Computed values

PdGa3Sn (space group P21/m) by PET-MAD-S 1.6 (machine-learned potential) -> average volume per atom 18.6 Å^3/atom
ScGe₂Sb₃Te₈ (space group Cm, #8) by rVV10 -> E_form -0.13 eV/atom
CsMgBr₃ (cesium magnesium tribromide) (space group P6₃/mmc, #194), (101̄0) facet, thickness t = 6.5 Å by LAK -> ionisation energy 6.16 eV
TiCr2 (space group Fd-3m), Cu substituting for Cr, 1 in 16 by DFT-LDA (remark: doubtful: it includes the strain energy of another functional's geometry) -> substitution energy 0.98 eV
Ca₂NiCuSn₄(010) surface (space group Amm2, #38), thickness t = 4.4 Å by r2SCAN meta-GGA -> theoretical VBM–CBM gap 0.00 eV
LiO₂Cl, Br_{Cl} defect in a sheet, site fraction 1/8 by DFT-LDA -> theoretical largest energy gap near the Fermi level 3.083 eV, theoretical HOMO-LUMO energy gap ΔEHL 3.083 eV
NiBi₃(010) surface (space group Pnma, #62), thickness t = 10.2 Å by r2SCAN meta-GGA -> DOS within ~0.2 eV of EF 0.288 states/eV per atom
SrNi₂Ge(112̄0) surface (space group R3̄m, #166), thickness t = 4.1 Å by HSE06 hybrid DFT (remark: doubtful: it includes the strain energy of another functional's geometry) -> surface energy γ 1.12 J/m2